Simulation summary

Compound & System & Theory & Remark & Result \\
\hline
low-density amorphous InGaZnO$_{4}$ (4.75 g/cm³) & O atom (bonded to 1 In, 1 Ga and 1 Zn; to 2 In, 1 Ga and 1 Zn without the defect; 2.78 Å from the defect) at interstitial H (charge -1; as a hydroxyl; nearest metals Zn at 2.4 Å, In at 2.5 Å, Zn at 2.5 Å, Zn at 2.9 Å and Ga at 3.1 Å) & HSE06 on r2SCAN geometries & such values missed their lab check; a learned potential made the glass; metals trap two of the electrons, and in HSE06 such forms are almost never as stable as charge +1 & ¹⁷O quadrupole coupling C_Q (eQV_zz/h) -5.49 MHz \\
amorphous In-Ga-Zn oxide (In:Ga:Zn = 5:1:6) & O atom (bonded to 3 In and 1 Zn; 3.38 Å from the defect) at an O vacancy holding two H (charge +2; as one H on metal and a hydroxyl; the missing O was bonded to 1 In and 3 Zn; nearest metals Zn at 1.8 Å, In at 2.0 Å, Zn at 2.4 Å, Zn at 2.4 Å and In at 3.6 Å) & HSE06 on r2SCAN geometries & such values missed their lab check; a learned potential made the glass; includes a lasting rearrangement of the glass & ¹⁷O quadrupole coupling C_Q (eQV_zz/h) 2.61 MHz \\
amorphous In-Ga-Zn oxide (In:Ga:Zn = 2:1:1) & O atom (bonded to 2 In, 1 Ga and 1 Zn; 2.88 Å from the defect) at interstitial H (charge +1; as a hydroxyl; nearest metals Zn at 2.4 Å, Ga at 2.5 Å, In at 2.6 Å, In at 2.7 Å and In at 2.7 Å) & LAK on r2SCAN geometries & such values missed their lab check; a learned potential made the glass; the sign means little, as η is near 1 & ¹⁷O quadrupole coupling C_Q (eQV_zz/h) 2.13 MHz \\
glassy Ga$_{2}$O$_{3}$ & O atom (bonded to 3 Ga; 3.10 Å from the defect) at interstitial H (charge -1; as a hydroxyl; nearest metals Ga at 2.2 Å, Ga at 2.7 Å, Ga at 3.0 Å, Ga at 3.2 Å and Ga at 3.3 Å) & LAK on r2SCAN geometries & such values missed their lab check; a learned potential made the glass; metals trap two of the electrons, and in HSE06 such forms are almost never as stable as charge +1; includes a lasting rearrangement of the glass & ¹⁷O quadrupole coupling C_Q (eQV_zz/h) 5.90 MHz \\
amorphous In-Ga-Zn-O (In:Ga:Zn = 2:2:1) & O atom (bonded to 1 In and 2 Ga at 1.83 to 2.17 Å), non-defective cell, melt-quench realization 6 & r2SCAN meta-GGA & such values missed their lab check; a learned potential made the glass & ¹⁷O quadrupole coupling C_Q (eQV_zz/h) 4.80 MHz; EFG asymmetry parameter η 0.42 \\